Calculated properties

* Zr8N5 (No. 166): r²SCAN D_calc 6.83 g/cm³, E_hull (compound itself excluded from the hull) 31 meV/atom, E_coh 6.86 eV atom⁻¹, electronic DOS g(E_F) 0.53 per eV per atom
* Ba2SrOsO6 (No. 2): r²SCAN D_calc 6.89 g/cm³, E_hull (compound itself excluded from the hull) -27 meV/atom, E_coh 5.55 eV atom⁻¹, electronic DOS g(E_F) 0.36 per eV per atom
* Nb3S2 (No. 139): rev-vdW-DF2 D_calc 6.65 g/cm³, E_hull (compound itself excluded from the hull) 72 meV/atom, electronic DOS g(E_F) 0.42 per eV per atom
* double perovskite Sr2CaMoO6: r²SCAN D_calc 4.91 g/cm³, E_hull (compound itself excluded from the hull) -23 meV/atom, E_coh 5.76 eV atom⁻¹
* strontium dialuminate (No. 15): r²SCAN D_calc 3.25 g/cm³, E_hull (compound itself excluded from the hull) 13 meV/atom, E_coh 6.32 eV atom⁻¹; vs experimental value: SrAl4O7 (β, orthorhombic, Cmme): density 4.84 g/cm³ (single crystal, X-ray density, phase prepared at high pressure)
* InTe2Se (No. 11): rev-vdW-DF2 D_calc 6.25 g/cm³, E_hull (compound itself excluded from the hull) 48 meV/atom, electronic DOS g(E_F) 0.20 per eV per atom
* Ca24Mg7CdO32 (Fmmm): r²SCAN0 D_calc 3.60 g/cm³, E_hull (compound itself excluded from the hull) 82 meV/atom
* Zr3O2 (No. 167): GGA-PBEsol D_calc 7.25 g/cm³, E_hull (compound itself excluded from the hull) 47 meV/atom, electronic DOS g(E_F) 0.19 per eV per atom
* Hf2In5 (No. 127): r²SCAN D_calc 9.50 g/cm³, E_hull (compound itself excluded from the hull) -53 meV/atom, E_coh 3.78 eV atom⁻¹, electronic DOS g(E_F) 0.46 per eV per atom
* WPd72Si23 (No. 1): GGA-PBEsol D_calc 10.31 g/cm³, E_hull (compound itself excluded from the hull) 18 meV/atom, electronic DOS g(E_F) 0.25 per eV per atom
* ZrInAl (No. 141): r²SCAN D_calc 6.47 g/cm³, E_hull (compound itself excluded from the hull) 37 meV/atom, E_coh 4.36 eV atom⁻¹, electronic DOS g(E_F) 0.26 per eV per atom
* hafnium chloronitride (No. 166): r²SCAN+D4 D_calc 7.35 g/cm³, E_hull (compound itself excluded from the hull) -158 meV/atom